Simulation summary

Formula & Symmetry & System & Method & Remark & Photon energy at which absorption reaches 1 per μm [eV] \\
\hline
La2SeS2 & Pnma, No. 62 & gap: G0W0, wavelength: 589, thickness: 500 & r2SCAN with independent particles and G0W0's gap, where absorption reaches 1 per μm & 0.57 eV above the gap & 2.28 \\
La2ICl2 & C2/m, No. 12 & gap: HSE06, wavelength: 589, thickness: 500 & r2SCAN+rVV10 with independent particles and HSE06's gap, where absorption reaches 1 per μm & by direct transitions alone, 0.08 eV above the indirect gap & 0.85 \\